optB88-vdW predicts that RuNiCu (I4mm) has a calculated band gap of 0.0 eV.
DFT-HSE06 gives ZrVB4 (P6/mmm) a calculated band gap of 0.0 eV.
DFT-r2SCAN gives ZrAl3-type Pd3In (+1% uniaxial strain parallel to [001]) a lattice constant a of 4.069 Å, a lattice constant c of 15.46 Å, a density of 11.27 g/cm³, a mean distance to the nearest neighbour of 2.799 Å, a shortest distance from In to its first shell of neighbours of 2.805 Å and a longest distance from In to its first shell of neighbours of 2.877 Å.
When unstrained SiC (moissanite, P63mc) is measured, the refractive index is 2.69 (single crystal). When unstrained SiC (phase not stated) is measured, the electronic permittivity is 6.7 (approximate). r2SCAN+D3(BJ)-ATM gives 8H-SiC (P63mc) (+1.5% uniaxial strain along [1-100]) a lowest optical phonon at the zone centre (negative if imaginary) of 114.2 cm⁻¹, a mean electronic relative permittivity of 6.604 and a long-wavelength refractive index (mean over directions) of 2.570.
WC predicts that NaAg3ZrSe4 (P-43m) has a volume of 28 Å³ per atom.
DFT-r2SCAN predicts that Y3Rh2Ag (P4/mmm) has a calculated band gap of 0.0 eV.
DFT-PBEsol predicts that lutetium disilicate (P21/c) has a static dielectric constant of 10.
DFT-r2SCAN predicts that NbRhPtCu (I-4m2) has a formation energy of -0.5 eV per atom.
revPBE0 gives LaAuO3 (Ama2) a calculated smallest direct gap of 4.314 eV, a shear modulus (Hill average) of 50.57 GPa, a Young's modulus (Hill average) of 131.6 GPa, a Poisson's ratio (Hill average) of 0.301, a longitudinal speed of sound in a polycrystal of 4.622 km/s and a transverse speed of sound in a polycrystal of 2.467 km/s.
DFT (LDA) predicts that AlBP2 (Pmn21) (+2.4% uniaxial strain along [001]) has a volume of 16 Å³ per atom.
DFT-PBEsol gives LaAg2Al2 (I4/mmm) (under 1.5 GPa) (remark: without LO-TO splitting) a highest zone-center phonon frequency of 356 cm⁻¹.
DFT-r2SCAN gives ScTiSnN (P-3m1) a resistivity at 300 K of 24 μΩ cm.
MACE-MPA-0 (machine-learned potential) gives Ag3PdNi (P2/m) (under 16 GPa) a lowest optical phonon at the zone centre (negative if imaginary) of 53.35 cm⁻¹.
DFT (LDA) predicts that Li4OI2 (I4/mmm) has an elastic constant C13 of 18.17 GPa, an elastic constant C33 of 27.48 GPa, an elastic constant C44 of 19.45 GPa, a Poisson's ratio (Hill average) of 0.217, a longitudinal speed of sound in a polycrystal of 3.635 km/s and a transverse speed of sound in a polycrystal of 2.185 km/s.
OFR2 predicts that In3Ge2Bi2 (C2/m) has a volume of 27 Å³ per atom.
GAM predicts that Co2AlGe (P4/mmm) (cell parameters taken from Co2AlSi) has a net magnetic moment of 0.3 μB per atom.